Computed values

## splitting of molecularly adsorbed Si2 into 2 Si adatoms on Al/Rh-terminated RhAl(110)
harmonic transition-state theory on RPBE//rev-vdW-DF2 results
remark: an adsorbate's atoms are at most weakly bonded to each other
log10 of the forward rate constant in s⁻¹ (200 °C): 11.6
log10 of the forward rate constant in s⁻¹ (300 °C): 11.8
log10 of the forward rate constant in s⁻¹ (400 °C): 11.9